Calculations on Nb₂PdTe₄ in C2/m with PBEsol yield a density of states N(E) averaged over approximately E_F ± 0.2 eV of 0.577 states/eV per atom, a G_Hill of 31.95 GPa, a modulus of elasticity (Hill average) of 85.41 GPa, a polycrystalline Poisson's ratio ν (Hill average) of 0.337, an isotropic aggregate V_P of 3.953 km/s and a polycrystalline shear wave velocity of 1.962 km/s. Calculations on BaCo₄P₈Sr in P4/mmm (at a pressure of 6 GPa) with PBEsol+DMFT yield a maximum dynamically screened moment of a d shell in the paramagnetic state of 0.154 μB, a max. d-shell μ_inst of 1.336 μB and a mass enhancement factor of 1.245.